The reaction benzaldehyde → C7H6O* (in which the surface's Si-N bond parts) on a-Si3N4 with 4.3 NH2/nm² and 4.3 NH/nm² (1.16 nm² periodic slab model) was studied in rev-vdW-DF2//r²SCAN+rVV10 (remark: r2SCAN+rVV10 missed its lab check on barriers; its edge-sharing tetrahedra may be unusually reactive; one patch of a glass that a learned potential made; the slab has a lower form), where its activation barrier (from the adsorbed state) equals 1.11 eV and its transition-state energy (relative to the separated reactants) equals 0.38 eV.

Within rev-vdW-DF2//r²SCAN+rVV10, the reaction Si-H* + Ru(EtCp)(dmpd) → Si-Ru(EtCp)* + Hdmpd (ligand exchange on a hydrogen-ended surface; dmpd = 2,4-dimethylpentadienyl) on Si(100)-(2×1), with one H on each dimer atom (1.18 nm² cell) (remark: not checked against measurements) is found to have an activation barrier (from the adsorbed state) of 1.31 eV, a transition-state energy (relative to the separated reactants) of 0.75 eV, a reverse barrier (from the adsorbed products) of 1.32 eV and an overall barrier (largest rise from any state to a later one, desorption included) of 1.50 eV.

The etch step (*O)SnF3 + HCl(g) → *OH + SnClF3(g) (HCl breaking the last Sn-O back bond; once the site has reacted with 2 HF; Sn in place of the reacting Si atom; the site also has a dative bond to *OH) on (101) surface of α-cristobalite SiO2 with a single-silanol density of 4.9 nm⁻² (lateral cell size: 1.63 nm²) was studied in r²SCAN+rVV10 (remark: this method missed its lab check on barriers; the products lie above the transition state; the saddle covers only part of the step), where its activation barrier (from the adsorbed state) equals 0.71 eV, its transition-state energy (relative to the separated reactants) equals 0.25 eV and its overall barrier (largest rise from any state to a later one, desorption included) equals 1.24 eV.

The reaction SiH2Cl2(g) → SiH2Cl* + Cl* (dissociative adsorption) at the two atoms of one dimer (bare Ge and bare Ge) on pseudomorphic Si0.5Ge0.5(001)-2×1 on the Si lattice (−2.0% strain), with co-adsorbed H on sites surrounding the reaction site (2.36 nm² simulation cell) was studied in HSE06-D3(BJ)//r²SCAN+rVV10 (remark: r2SCAN+rVV10 missed its lab check on barriers; one random arrangement of the alloy), where its activation barrier (from the adsorbed state) equals 0.44 eV, its transition-state energy (relative to the separated reactants) equals -0.15 eV, its reverse barrier equals 1.61 eV and its overall barrier (largest rise from any state to a later one) equals 0.44 eV.